crystal & symmetry & functional & remark & bulk over shear modulus & longitudinal sound speed [km/s] & transverse sound speed [km/s] & mean sound speed [km/s] & Debye temperature [K] & minimum lattice thermal conductivity [W/(m K)] \\
\hline
AgAu2 & Immm & DFT (r2SCAN) & metallic, and in good metals electrons carry most of the heat & 5.05 & 3.29 & 1.30 & 1.47 & 169 & 0.49 \\
WMo6Cr & P4/mmm, No. 123 & DFT (r2SCAN) & metallic, and in good metals electrons carry most of the heat & 1.99 & 6.18 & 3.39 & 3.78 & 454 & 1.2 \\